Calculated properties

PtSbS (P213, no. 198), neutral S antisite on the Pt site, 24-atom supercell by TM => D(E) averaged from about 0.4 eV below to about 0.4 eV above EF 0.436 states/eV per atom
V (vanadium) (Im-3m, no. 229), (0001) face, 10.6-Å-thick slab by r2SCAN => surface energy σ 2.9 J/m²; vs experiment: V (bcc, Im-3m): mean surface energy = 2.5 J/m²
BaBOF3 (P21/c), S substituting for F (site 1 of 3), 1 in 24 by PBEsol (remark: doubtful: the cell isn't fully relaxed) => substitution energy E_sub 5.9 eV
Mn2Ag2AlS6, (010) film, thickness: approx. 10 Å, indexing: ordered cell by WC => net magnetization 0.6 μB/atom